Computed values

When monoclinic La$_4$SnPbO$_{10}$ [P2/m] ([010] axis strained uniaxially by +4.5%) is calculated with r²SCAN+rVV10, the orientationally averaged effective hole mass (harmonic average) is 1.918 mₑ, the strain-induced change in total energy is 18.71 meV per atom and the σ (uniaxial, tension positive) is 9.598 GPa.

We ran HSE06 hybrid DFT on orthorhombic MgCrMn$_2$B$_4$ [Pmmm] and found that its volume is 8.8 Å^3/atom.

When Ag2SiS3 [P21/c] (+1% uniaxial strain along [010]) is calculated with r2SCAN meta-GGA, the electron effective mass is 0.27 mₑ.

We ran r2SCAN meta-GGA on orthorhombic ZrZnPbAl [Pmmm] and found that its bulk modulus B$_0$ is 89 GPa.

When tetragonal AgInAl$_5$ [P4/mmm] is calculated with HSE06 hybrid DFT, the E$_f$ is 0.12 eV atom⁻¹.

We ran PET-OMat-S (machine-learned potential) on orthorhombic FeCo$_7$ [Cmmm] and found that its Debye temperature derived from elastic moduli is 471.4 K.

When monoclinic ReW2TaS8 [Cm, #8] is calculated with r²SCAN+D3(BJ), the density of states within about 0.4 eV of the Fermi energy is 0.327 states/eV per atom.

When tetragonal Pd$_3$NiAu$_2$ [P4/mmm] (ferromagnetic (110) sheets with alternating magnetization) is calculated with BLYP, the density of states within about 0.4 eV of the Fermi energy is 1.030 states/eV per atom and the largest on-site spin moment is 0.704 μ_B.

We ran MACE-MPA-0 (machine-learned potential) on CrPd2Cu [Fmmm] and found that its Debye temperature derived from elastic moduli is 353.4 K.

We ran B1WC on rhombohedral Pb$_2$BiNbO$_6$ [R3] and found that its calculated band gap is 3.11 eV.

We ran r2SCAN meta-GGA on orthorhombic FeRuO$_4$ [Imm2] (remark: doubtful: the cell isn't fully relaxed) and found that its density of states within about 0.4 eV of the Fermi energy is 0.336 states/eV per atom, its spin polarization ratio near the Fermi energy is 3.22 % and its largest on-site spin moment is 3.720 μ_B.

When tetragonal VSn$_2$O$_6$ [P4$_2$/mnm] is calculated with DFT (PBEsol) (remark: not the ground state), the E$_f$ is -1.96 eV atom⁻¹.

When rhombohedral SrCaS$_2$O$_8$ [R$\bar{3}$] ([0001] axis strained uniaxially by +0.8%) is calculated with HSE12, the calculated E$_g$ (direct) is 8.583 eV.

When hexagonal BaSe [P6$_3$/mmc] is calculated with DFT (PBEsol), the a is 4.491 Å, the lattice constant c is 7.936 Å, the ρ is 5.183 g/cc and the mean NN distance is 3.265 Å. Experimentally, BaSe (Fm-3m) has a density of 4.937 g/cm³.

When cubic KTaO$_3$ [Pm$\bar{3}$m] is calculated with HSE06 hybrid DFT, the calculated band gap is 3.59 eV. Measurements on it find a band gap of 3.5 eV (n-type).

When rhombohedral Mn$_2$S$_3$ [R$\bar{3}$c] (biaxially strained by -0.5% in the (0001) plane) is calculated with DFT (PBEsol), the net magnetic moment μ is 0.00 μB/atom.

When Cr5Au3 [P4/mmm] is calculated with DFT (PBEsol) (remark: doubtful), the bulk modulus B$_0$ is 148 GPa.

When orthorhombic Pb$_2$GeMgTe$_4$ [Cmmm] is calculated with vdW-DF, the calculated band gap is 0.00 eV.

We ran DFT (PBEsol) on InB2NAs2 [P3m1] and found that its E$_f$ is 0.12 eV atom⁻¹.

When hexagonal NbNiAs [P$\bar{6}$2m] is calculated with r2SCAN meta-GGA, the E$_f$ is -0.53 eV atom⁻¹.

When trigonal Ba$_3$Nb$_2$SnO$_9$ [P$\bar{3}$m1] (biaxially strained by +2% in the (10$\bar{1}$0) plane) is calculated with PBEsol+DMFT, the largest screened d-shell local moment in the paramagnetic phase is 0.416 μ_B, the max. instantaneous d moment is 1.506 μ_B and the quasiparticle mass enhancement is 1.443.

We ran mTASK on triclinic InAsS$_3$Se [P1] (cell parameters taken from InPS$_3$Se) and found that its orientationally averaged effective hole mass (harmonic average) is 0.947 mₑ.

When trigonal NaLiV$_2$S$_4$ [P$\bar{3}$m1] (cell parameters taken from NaLiTa$_2$S$_4$) is calculated with HSE06 hybrid DFT, the calculated band gap is 0.52 eV.

We ran TPSS on tetragonal SrLaInO$_4$ [I4mm] (remark: doubtful) and found that its electron effective mass is 0.38 mₑ.